[Tersoff (force field)] Si5C [#10], -0.75% isotropic strain within the (001) plane: strain energy E_s = 1.635 meV atom⁻¹, average in-plane stress (tensile positive) = -2.156 GPa